Calculated properties

## 2H-tungsten ditelluride, freestanding sheet, layer count 3
DFT (LDA) results
E_vac − E_CBM: 3.80 eV